Relaxed structures from a DFT study of these cases:
- C on O's site with added H near the interface of amorphous HfO2 on amorphous InGa3Zn2O8
- C on O's site near the interface of amorphous HfO2 on amorphous InGa3Zn2O8

They can include metastable forms and reference structures, such as a clean host or a free molecule. Learned potentials proposed many of the starting structures, and made any amorphous part.

A periodic cell (CGa30HHf40In10O159Zn20, charge -1), relaxed in r2SCAN:
261
Lattice="11 0 0 0 11 0 0 0 25.96" pbc="T T T"
O 6.323 8.356 0.011
Ga 0.884 4.819 0.207
O 0.653 1.311 0.371
Ga 1.837 9.317 0.556
O 4.537 5.722 0.726
O 4.292 10.971 0.65
O 0.606 7.973 0.786
O 3.485 8.441 0.905
Zn 4.781 1.87 0.998
O 10.288 5.796 0.958
In 9.742 2.431 1.097
O 7.706 9.945 1.335
Zn 7.295 0.845 1.712
O 1.857 5.484 1.685
O 7.208 5.848 1.708
Zn 7.108 7.952 1.801
In 9.798 9.818 1.838
O 1.044 10.335 1.921
Ga 1.416 1.282 2.127
O 6.254 2.606 2.123
Zn 5.75 4.556 2.113
Ga 4.531 9.762 2.085
O 3.173 2.012 2.172
Ga 0.531 6.751 2.276
O 9.082 7.774 2.31
O 0.6 3.025 2.382
O 9.359 0.858 2.468
Ga 8.918 5.584 2.541
In 3.489 6.757 2.465
O 8.918 3.699 2.583
Zn 2.655 3.822 2.702
O 5.26 8.07 2.849
O 5.78 0.058 2.964
O 1.725 7.852 3.143
O 4.262 4.891 3.358
O 3.363 10.15 3.459
Zn 7.572 2.824 3.644
O 10.611 5.778 3.567
Zn 4.046 0.987 3.725
Ga 1.521 9.666 3.726
Ga 0.191 4.054 3.908
O 1.214 0.755 4.046
O 10.315 9.652 3.975
O 8.181 6.066 4.267
Ga 6.773 10.668 4.447
In 10.123 0.809 4.511
In 9.084 7.953 4.479
O 1.93 4.268 4.556
Ga 5.478 7.893 4.707
O 7.133 8.903 4.652
O 3.499 6.896 4.842
O 8.041 1.011 4.904
O 6.577 3.61 5.033
O 10.339 2.946 5.094
Ga 3.498 5.05 5.149
O 3.695 2.006 5.25
Ga 7.24 5.201 5.552
O 1.629 9.306 5.563
O 5.932 6.463 5.723
O 5.88 0.271 5.926
In 1.909 1.331 6.046
Ga 2.773 8.021 6.094
Zn 5.092 2.916 6.158
O 4.585 8.704 6.293
O 9.756 7.908 6.431
O 10.867 0.353 6.518
Zn 0.042 9.32 6.67
Ga 7.5 1.108 6.76
O 4.104 4.548 6.811
Ga 10.539 3.382 6.89
Ga 4.742 10.396 7.059
O 7.982 5.186 7.251
O 10.561 5.165 7.257
O 3.038 0.031 7.352
Zn 5.67 7.25 7.423
O 6.37 2.346 7.517
O 1.135 2.647 7.468
O 9.136 2.32 7.589
Ga 9.134 6.627 7.601
O 2.01 7.453 7.656
O 8.384 10.752 7.722
Ga 10.005 0.626 8.203
O 7.427 7.675 8.208
Zn 0.943 5.855 8.257
O 5.834 10.427 8.508
O 0.347 9.862 8.617
In 7.717 3.61 8.703
Ga 4.258 4.726 8.744
Ga 7.443 9.453 8.802
O 4.534 6.708 8.874
Ga 2.191 10.388 8.88
Zn 5.46 1.535 9.077
Zn 2.022 2.573 9.235
O 3.937 2.955 9.199
O 10.167 6.96 9.197
O 6.068 4.73 9.438
Ga 2.814 7.433 9.397
O 3.468 9.192 9.479
O 2.353 5.545 9.55
O 1.955 0.766 9.974
O 9.948 1.011 10.03
Ga 10.667 8.758 9.995
O 7.167 2.044 10.058
O 8.875 9.448 10.138
In 6.346 6.665 10.181
O 6.354 8.847 10.446
O 8.822 4.226 10.494
O 4.697 0.658 10.58
O 0.914 3.364 10.596
O 1.323 7.957 10.563
Ga 9.53 5.937 10.681
Ga 4.793 9.871 10.667
Ga 8.31 0.912 10.921
Zn 0.552 0.508 11.141
O 8.155 6.97 11.205
Ga 1.799 4.879 11.327
In 4.435 2.338 11.678
Zn 7.387 3.54 11.733
O 3.492 4.246 11.664
O 10.979 5.534 11.683
Ga 7.847 8.908 11.669
O 0.012 9.66 11.823
O 5.213 6.658 11.928
In 10.373 3.137 11.982
O 7.417 10.809 12.13
O 8.643 1.986 12.434
O 4.378 9.389 12.38
Ga 1.097 8.134 12.467
Ga 4.939 4.996 12.553
O 2.041 6.475 12.824
O 0.311 1.271 12.907
C 5.954 3.367 13.006
O 3.317 1.291 13.175
Zn 5.62 8.106 13.174
O 1.19 3.842 13.278
O 7.518 8.394 13.382
Zn 10.361 10.516 13.424
O 10.565 7.539 13.469
Zn 3.365 10.324 13.621
O 9.553 4.303 13.651
Hf 0.141 5.602 13.822
Hf 7.318 1.001 13.933
Hf 1.773 2.168 14.094
O 2.054 8.752 14.061
H 4.579 1.58 14.214
O 4.245 5.375 14.336
Zn 8.96 7.755 14.472
O 8.795 10.868 14.544
Hf 3.075 6.975 14.629
O 5.287 1.718 14.924
O 4.843 7.983 14.946
Hf 5.163 3.849 15.168
O 0.142 10.464 15.19
O 8.37 2.219 15.294
O 1.573 5.742 15.291
O 6.146 10.494 15.329
O 3.052 3.081 15.498
O 2.96 10.849 15.462
Hf 8.719 4.248 15.552
O 6.902 5.022 15.56
O 9.984 5.898 15.601
O 0.631 1.92 15.764
Hf 9.871 0.869 16.04
O 8.03 7.908 16.126
Hf 1.473 9.426 16.165
Hf 6.186 8.697 16.333
Hf 4.634 0.391 16.473
O 2.628 7.661 16.588
O 10.918 8.063 16.816
O 0.004 4.019 16.992
Hf 0.591 6.133 17.016
Hf 1.836 2.985 17.175
O 5.341 3.878 17.186
O 4.715 9.659 17.536
O 9.858 10.41 17.517
O 8.412 4.311 17.568
O 5.444 7.131 17.561
O 6.03 1.121 17.75
O 9.513 1.849 17.842
Hf 6.74 5.529 17.837
Hf 9.061 8.472 17.822
O 3.48 1.734 17.864
O 2.069 10.098 17.916
O 2.159 4.839 17.999
O 7.296 9.542 18.054
Hf 3.62 8.012 18.404
O 1.012 1.724 18.647
O 8.162 6.792 18.689
Hf 10.01 3.645 18.779
Hf 5.261 2.746 18.873
O 10.717 5.743 18.869
O 1.652 7.517 19.048
Hf 10.158 0.472 19.21
Hf 2.646 0.452 19.369
Hf 6.565 10.972 19.385
O 6.061 4.688 19.498
O 10.089 8.379 19.596
O 3.824 6.384 19.653
O 6.96 2.065 19.873
Hf 1.761 5.606 19.905
O 4.646 0.894 20.026
O 3.412 9.388 20.029
O 8.787 4.492 20.154
O 0.779 10.718 20.216
O 8.471 10.79 20.176
O 0.697 3.897 20.284
Hf 9.427 6.43 20.414
O 9.825 2.095 20.456
O 4.135 3.392 20.453
Hf 0.892 8.714 20.555
O 6.215 9.758 21.032
O 2.34 1.581 21.162
Hf 4.724 5.277 21.184
Hf 7.663 3.255 21.321
O 0.375 6.731 21.29
O 8.075 7.644 21.341
Hf 0.535 2.322 21.512
O 2.645 5.55 21.737
Hf 4.394 9.013 21.851
Hf 8.184 9.582 21.863
Hf 4.198 1.98 22.03
O 6.619 4.86 22.014
O 5.31 7.15 22
O 10.311 9.414 21.991
O 2.302 8.395 22.112
O 9.106 5.588 22.406
O 6.22 2.119 22.519
O 4.202 10.926 22.519
O 4.231 3.95 22.917
Hf 7.251 6.623 22.937
O 8.7 2.781 22.992
O 0.461 3.475 23.126
Hf 1.645 6.721 23.075
O 0.433 0.921 23.232
O 7.284 8.648 23.536
O 8.721 10.729 23.528
Hf 10.721 10.13 23.791
Hf 9.637 4.382 23.919
O 3.173 1.681 24.03
O 0.353 8.164 23.982
O 4.303 8.89 24.009
Hf 7.104 2.163 24.414
O 3.129 6.339 24.396
O 0.33 5.757 24.519
O 5.823 5.938 24.469
Hf 3.928 10.823 24.555
O 6.08 0.263 24.673
Hf 1.269 2.168 24.653
O 8.549 6.437 24.689
Hf 4.153 4.461 24.804
O 1.918 10.243 24.941
O 8.037 3.866 25.128
Hf 7.524 9.942 25.171
O 5.423 2.968 25.399
Hf 10.214 7.325 25.412
Hf 4.665 7.432 25.361
O 10.688 3.47 25.534
O 2.342 3.803 25.474
O 9.64 9.378 25.544
Zn 7.212 5.45 25.818
O 8.218 1.221 25.882

A periodic cell (CGa30HHf40In10O159Zn20, charge -1), relaxed in r2SCAN:
261
Lattice="11 0 0 0 11 0 0 0 25.96" pbc="T T T"
O 6.311 8.363 0.011
Ga 0.87 4.821 0.21
O 0.645 1.319 0.374
Ga 1.827 9.32 0.556
O 4.526 5.729 0.727
O 4.281 10.981 0.655
O 0.599 7.975 0.78
O 3.478 8.448 0.905
Zn 4.773 1.879 1
O 10.276 5.797 0.961
In 9.731 2.436 1.095
O 7.695 9.954 1.335
Zn 7.284 0.855 1.706
O 1.849 5.493 1.682
O 7.205 5.857 1.704
Zn 7.105 7.96 1.799
In 9.791 9.829 1.833
O 1.039 10.341 1.919
Ga 1.412 1.292 2.127
O 6.248 2.616 2.121
Zn 5.748 4.565 2.111
Ga 4.526 9.773 2.087
O 3.17 2.023 2.179
Ga 0.524 6.76 2.274
O 9.083 7.787 2.301
O 0.598 3.038 2.38
O 9.353 0.865 2.466
Ga 8.915 5.585 2.534
In 3.482 6.773 2.461
O 8.909 3.702 2.582
Zn 2.654 3.837 2.699
O 5.26 8.084 2.844
O 5.773 0.073 2.967
O 1.717 7.861 3.142
O 4.261 4.912 3.353
O 3.36 10.156 3.462
Zn 7.562 2.831 3.646
O 10.607 5.788 3.566
Zn 4.04 0.996 3.73
Ga 1.514 9.674 3.724
Ga 0.2 4.068 3.906
O 1.214 0.764 4.044
O 10.315 9.662 3.973
O 8.178 6.079 4.253
Ga 6.777 10.683 4.442
In 10.124 0.824 4.505
In 9.085 7.963 4.471
O 1.937 4.293 4.555
O 7.137 8.918 4.643
Ga 5.477 7.915 4.703
O 3.509 6.927 4.836
O 8.043 1.027 4.902
O 6.562 3.627 5.026
O 10.351 2.96 5.091
Ga 3.507 5.079 5.139
O 3.694 2.002 5.266
Ga 7.234 5.216 5.534
O 1.632 9.318 5.564
O 5.946 6.493 5.72
O 5.891 0.275 5.931
In 1.914 1.311 6.056
Ga 2.786 8.045 6.099
Zn 5.081 2.93 6.176
O 4.597 8.719 6.306
O 9.763 7.915 6.423
O 10.871 0.356 6.508
Zn 0.042 9.331 6.667
Ga 7.502 1.111 6.761
O 4.136 4.6 6.793
Ga 10.562 3.392 6.885
Ga 4.76 10.41 7.075
O 7.987 5.212 7.231
O 10.574 5.171 7.273
O 3.047 0.016 7.366
Zn 5.677 7.262 7.424
O 6.384 2.36 7.509
O 1.132 2.624 7.48
O 9.155 2.332 7.577
Ga 9.148 6.641 7.6
O 2.043 7.467 7.669
O 8.403 10.77 7.726
Ga 10.03 0.65 8.198
O 7.438 7.683 8.214
Zn 0.952 5.888 8.265
O 5.852 10.445 8.521
O 0.372 9.872 8.611
In 7.742 3.63 8.653
Ga 4.286 4.725 8.735
Ga 7.455 9.467 8.799
O 4.564 6.704 8.894
Ga 2.21 10.378 8.9
Zn 5.451 1.589 9.107
O 3.941 2.944 9.05
Zn 2.056 2.552 9.232
O 10.201 6.979 9.189
Ga 2.839 7.437 9.412
O 6.094 4.718 9.479
O 3.494 9.192 9.521
O 2.367 5.557 9.563
O 1.992 0.754 9.998
O 9.999 1.035 10.026
O 7.204 2.063 10.023
Ga 10.685 8.792 9.997
O 8.897 9.467 10.118
In 6.385 6.68 10.184
O 8.847 4.253 10.45
O 6.381 8.849 10.46
O 4.771 0.657 10.625
O 0.984 3.319 10.64
O 1.33 7.979 10.573
Ga 9.574 5.953 10.673
Ga 4.822 9.865 10.71
Ga 8.351 0.916 10.876
Zn 0.611 0.553 11.202
O 8.202 6.987 11.191
Ga 1.866 4.848 11.32
Zn 7.324 3.52 11.579
O 3.576 4.179 11.583
O 0.019 5.478 11.676
Ga 7.89 8.938 11.668
O 0.013 9.694 11.841
In 4.41 2.203 11.875
In 10.369 3.183 11.943
O 5.292 6.61 11.975
O 7.505 10.831 12.108
O 8.619 2.074 12.369
O 4.444 9.34 12.427
Ga 5.029 4.918 12.467
Ga 1.103 8.157 12.466
O 2.076 6.481 12.812
O 0.18 1.34 12.928
O 3.048 1.117 12.998
C 6.001 3.311 13.004
Zn 5.718 8.091 13.219
O 1.379 3.855 13.359
O 10.598 7.522 13.447
O 7.606 8.393 13.373
Zn 10.225 10.531 13.404
O 9.65 4.303 13.663
Zn 3.428 10.311 13.651
Hf 0.206 5.602 13.815
Hf 7.371 1.233 13.86
H 3.129 4.625 14.035
Hf 1.733 2.067 14.109
O 2.079 8.754 14.062
O 3.96 5.119 14.23
Zn 8.998 7.725 14.505
Hf 3.084 7.046 14.639
O 8.696 10.932 14.581
O 4.954 7.648 14.953
O 5.716 1.736 15.133
O 0.102 10.461 15.133
O 8.523 2.31 15.237
Hf 5.229 3.66 15.206
O 1.615 5.773 15.315
O 5.861 10.25 15.255
O 3.137 2.922 15.493
O 6.883 4.957 15.524
O 2.917 10.879 15.471
Hf 8.765 4.302 15.566
O 10.008 5.955 15.572
O 0.641 1.885 15.816
Hf 9.852 0.874 16.037
O 8.002 7.885 16.135
Hf 1.435 9.469 16.177
Hf 4.676 0.415 16.359
Hf 6.14 8.643 16.41
O 2.652 7.747 16.568
O 10.91 8.069 16.809
O 10.977 4.035 16.957
Hf 0.585 6.139 17.03
Hf 1.835 2.962 17.186
O 5.318 3.889 17.211
O 9.842 10.405 17.511
O 8.402 4.326 17.566
O 5.396 7.105 17.622
O 4.683 9.68 17.597
O 5.976 1.087 17.774
O 9.474 1.848 17.842
Hf 9.047 8.468 17.816
O 3.442 1.766 17.918
Hf 6.717 5.508 17.861
O 1.977 10.132 17.936
O 2.136 4.829 18
O 7.278 9.528 18.041
Hf 3.595 8.033 18.426
O 0.964 1.778 18.662
O 8.141 6.792 18.696
Hf 10.01 3.638 18.776
Hf 5.223 2.725 18.886
O 10.698 5.739 18.861
O 1.627 7.506 19.016
Hf 10.109 0.468 19.213
Hf 2.62 0.467 19.374
Hf 6.509 10.946 19.381
O 6.052 4.675 19.52
O 10.081 8.38 19.586
O 3.792 6.395 19.687
O 6.924 2.044 19.877
Hf 1.744 5.605 19.916
O 3.325 9.396 20.05
O 4.613 0.884 20.055
O 8.778 4.487 20.148
O 0.735 10.748 20.231
O 8.429 10.775 20.165
O 0.664 3.908 20.301
Hf 9.414 6.43 20.413
O 9.788 2.095 20.456
O 4.116 3.393 20.467
Hf 0.888 8.73 20.539
O 6.173 9.732 21.032
O 2.316 1.589 21.168
Hf 4.705 5.275 21.203
Hf 7.641 3.249 21.306
O 0.368 6.743 21.274
O 8.056 7.641 21.336
Hf 0.505 2.312 21.509
O 2.617 5.536 21.753
Hf 4.359 9.008 21.867
Hf 8.158 9.577 21.859
Hf 4.178 1.977 22.038
O 6.609 4.86 22.02
O 5.286 7.147 22.017
O 10.287 9.411 21.982
O 2.274 8.395 22.122
O 9.102 5.596 22.402
O 6.199 2.118 22.52
O 4.178 10.924 22.527
O 4.219 3.954 22.927
Hf 7.238 6.622 22.938
O 8.679 2.787 22.983
O 0.441 3.469 23.124
Hf 1.623 6.719 23.08
O 0.414 0.919 23.234
O 7.269 8.648 23.537
O 8.701 10.729 23.52
Hf 10.698 10.127 23.781
Hf 9.623 4.382 23.912
O 3.158 1.684 24.035
O 0.327 8.162 23.979
O 4.286 8.893 24.013
Hf 7.089 2.167 24.409
O 3.113 6.346 24.399
O 0.313 5.758 24.523
O 5.811 5.94 24.473
Hf 3.912 10.828 24.562
O 6.066 0.267 24.673
Hf 1.252 2.171 24.651
O 8.536 6.437 24.686
Hf 4.138 4.466 24.811
O 1.906 10.245 24.942
O 8.026 3.867 25.126
Hf 7.51 9.947 25.17
O 5.41 2.973 25.401
Hf 10.197 7.329 25.415
Hf 4.655 7.434 25.361
O 10.673 3.474 25.532
O 2.327 3.804 25.477
O 9.625 9.383 25.541
Zn 7.201 5.449 25.816
O 8.207 1.224 25.877

A periodic cell (CGa30HHf40In10O159Zn20, charge -1), relaxed in r2SCAN:
261
Lattice="11 0 0 0 11 0 0 0 25.96" pbc="T T T"
O 6.315 8.367 0.005
Ga 0.879 4.827 0.194
O 0.63 1.307 0.367
Ga 1.827 9.322 0.552
O 4.527 5.729 0.726
O 4.301 10.979 0.652
O 0.601 7.976 0.781
O 3.477 8.448 0.899
Zn 4.775 1.88 0.988
O 10.277 5.804 0.953
In 9.723 2.438 1.083
O 7.694 9.954 1.332
Zn 7.279 0.85 1.715
O 1.843 5.492 1.676
O 7.199 5.856 1.696
Zn 7.101 7.958 1.788
In 9.785 9.831 1.833
O 1.028 10.337 1.921
Ga 1.395 1.285 2.12
O 6.239 2.619 2.127
Zn 5.734 4.568 2.084
Ga 4.528 9.769 2.081
O 3.155 2.016 2.155
Ga 0.515 6.757 2.271
O 9.072 7.788 2.309
O 0.584 3.027 2.37
In 3.474 6.774 2.44
O 9.337 0.873 2.474
Ga 8.906 5.598 2.531
O 8.914 3.713 2.576
Zn 2.635 3.83 2.672
O 5.252 8.08 2.84
O 5.769 0.069 2.982
O 1.709 7.854 3.145
O 4.246 4.91 3.338
O 3.347 10.152 3.448
Zn 7.568 2.842 3.636
O 10.593 5.788 3.562
Zn 4.023 0.991 3.7
Ga 1.506 9.668 3.725
Ga 0.167 4.059 3.886
O 1.191 0.764 4.043
O 10.297 9.666 3.979
O 8.157 6.085 4.253
In 10.098 0.819 4.514
O 1.909 4.276 4.53
In 9.054 7.973 4.473
Ga 6.752 10.692 4.476
Ga 5.447 7.912 4.7
O 7.105 8.924 4.671
O 3.494 6.928 4.843
O 8.021 1.03 4.931
O 6.59 3.62 5.041
O 10.314 2.965 5.085
Ga 3.47 5.075 5.097
O 3.679 2.005 5.228
Ga 7.221 5.231 5.546
O 1.619 9.324 5.569
O 5.924 6.5 5.735
O 5.871 0.294 5.97
In 1.888 1.346 6.028
Zn 5.099 2.896 6.101
Ga 2.757 8.036 6.11
O 4.562 8.749 6.296
O 9.742 7.922 6.42
O 10.842 0.371 6.526
O 4.109 4.547 6.728
Zn 0.019 9.338 6.66
Ga 7.473 1.142 6.793
Ga 10.518 3.409 6.875
Ga 4.722 10.433 7.099
O 7.988 5.207 7.232
O 10.559 5.181 7.296
O 3.02 0.077 7.362
O 1.122 2.683 7.431
Zn 5.693 7.37 7.404
O 9.112 2.337 7.582
O 6.311 2.37 7.553
Ga 9.14 6.643 7.597
O 1.987 7.454 7.665
O 8.351 10.781 7.752
Ga 9.988 0.635 8.22
O 7.436 7.702 8.214
Zn 0.908 5.87 8.348
Ga 4.313 4.841 8.572
O 0.308 9.877 8.616
O 5.783 10.398 8.572
In 7.726 3.634 8.685
O 4.516 6.763 8.817
Ga 7.431 9.475 8.824
Ga 2.143 10.426 8.87
Zn 5.359 1.768 9.18
Zn 1.94 2.633 9.215
O 3.841 3.171 9.219
O 10.148 6.989 9.207
O 6.063 4.769 9.362
Ga 2.785 7.473 9.409
O 3.418 9.233 9.48
O 2.329 5.625 9.644
O 1.879 0.828 9.922
O 9.925 1.035 10.043
Ga 10.642 8.795 10.019
O 7.149 2.082 10.077
In 6.332 6.682 10.16
O 8.853 9.477 10.167
O 8.795 4.253 10.476
O 6.34 8.839 10.453
O 4.631 0.724 10.579
O 0.854 3.455 10.565
H 3.697 3.745 10.612
O 1.29 7.995 10.575
Ga 4.805 9.917 10.593
Ga 9.492 5.966 10.683
Ga 8.29 0.917 10.944
Zn 0.561 0.539 11.178
O 8.117 6.987 11.206
Ga 1.743 4.927 11.385
O 3.489 4.053 11.575
Zn 7.385 3.509 11.692
O 10.908 5.572 11.718
Ga 7.811 8.94 11.691
O 0.007 9.687 11.846
O 5.158 6.581 11.885
In 10.336 3.156 11.972
In 4.645 1.967 12.17
O 7.38 10.827 12.151
O 4.433 9.424 12.333
O 8.617 2.002 12.441
Ga 4.954 4.913 12.522
Ga 1.083 8.126 12.47
O 2.046 6.425 12.771
O 0.219 1.328 12.914
C 6.02 3.366 13.04
O 3.031 1.083 13.054
Zn 5.587 8.068 13.129
O 1.23 3.877 13.219
O 7.483 8.37 13.378
Zn 10.345 10.536 13.438
O 10.573 7.549 13.506
Zn 3.366 10.222 13.64
O 9.572 4.281 13.686
Hf 0.116 5.603 13.844
Hf 7.337 1.014 14.046
O 2.084 8.667 14.036
Hf 1.744 2.179 14.063
O 4.213 5.263 14.25
Zn 8.947 7.797 14.464
Hf 3.105 6.899 14.616
O 8.812 10.817 14.61
O 4.866 7.898 14.924
O 5.614 1.792 15.096
Hf 5.181 3.768 15.22
O 0.224 10.463 15.164
O 8.498 2.201 15.313
O 1.584 5.696 15.282
O 6.161 10.436 15.265
O 3.107 2.977 15.466
O 3.045 10.726 15.495
Hf 8.761 4.225 15.606
O 6.923 4.964 15.602
O 10.003 5.879 15.63
O 0.668 1.917 15.753
Hf 9.932 0.836 16.058
O 8.033 7.878 16.122
Hf 1.512 9.384 16.165
Hf 6.184 8.683 16.333
Hf 4.717 0.463 16.36
O 2.662 7.612 16.573
O 10.947 8.031 16.806
O 0.017 3.989 17
Hf 0.623 6.108 17.026
Hf 1.868 2.95 17.171
O 5.292 3.921 17.237
O 4.764 9.678 17.537
O 9.913 10.369 17.516
O 8.421 4.276 17.614
O 5.462 7.121 17.567
O 6.05 1.1 17.766
Hf 9.083 8.441 17.806
O 3.508 1.716 17.852
O 9.545 1.812 17.855
Hf 6.747 5.506 17.852
O 2.088 10.019 17.934
O 2.182 4.809 17.99
O 7.336 9.523 18.032
Hf 3.65 8.023 18.388
O 1.049 1.692 18.614
O 8.183 6.77 18.693
Hf 10.041 3.613 18.796
Hf 5.272 2.719 18.882
O 10.741 5.721 18.872
O 1.679 7.488 19.036
Hf 10.166 0.428 19.22
Hf 2.676 0.426 19.341
Hf 6.563 10.935 19.36
O 6.123 4.644 19.538
O 3.854 6.371 19.645
O 10.114 8.364 19.585
O 6.97 2.033 19.882
Hf 1.792 5.585 19.897
O 4.652 0.882 20.031
O 3.426 9.371 20.033
O 8.841 4.47 20.191
O 0.804 10.703 20.208
O 8.472 10.763 20.161
O 0.733 3.87 20.276
O 4.142 3.389 20.449
Hf 9.447 6.425 20.416
O 9.866 2.061 20.45
Hf 0.922 8.7 20.531
O 6.216 9.741 21.028
O 2.354 1.556 21.145
Hf 4.737 5.275 21.186
Hf 7.638 3.265 21.303
O 0.395 6.721 21.282
O 8.085 7.643 21.335
Hf 0.558 2.301 21.51
O 2.662 5.551 21.736
Hf 4.404 9.009 21.851
Hf 8.186 9.579 21.856
Hf 4.198 1.97 22.022
O 6.624 4.865 22.04
O 5.315 7.147 22.005
O 10.315 9.416 21.979
O 2.307 8.394 22.11
O 9.122 5.615 22.42
O 6.213 2.12 22.52
O 4.211 10.923 22.523
O 4.229 3.944 22.914
Hf 7.259 6.632 22.939
O 8.692 2.79 22.97
O 0.466 3.465 23.123
Hf 1.646 6.723 23.066
O 0.443 0.916 23.23
O 7.278 8.656 23.531
O 8.723 10.732 23.522
Hf 10.72 10.129 23.778
Hf 9.645 4.372 23.899
O 3.172 1.681 24.03
O 0.355 8.167 23.976
O 4.297 8.89 24.01
Hf 7.102 2.169 24.403
O 3.127 6.337 24.394
O 0.329 5.759 24.512
O 5.82 5.938 24.473
Hf 3.93 10.825 24.553
O 6.08 0.271 24.669
Hf 1.268 2.166 24.655
O 8.538 6.456 24.696
Hf 4.148 4.463 24.793
O 1.919 10.253 24.944
O 8.049 3.865 25.122
Hf 7.523 9.949 25.164
O 5.426 2.978 25.399
Hf 10.212 7.329 25.402
Hf 4.664 7.432 25.353
O 10.688 3.474 25.529
O 2.341 3.801 25.477
O 9.637 9.382 25.541
Zn 7.217 5.445 25.808
O 8.209 1.227 25.882
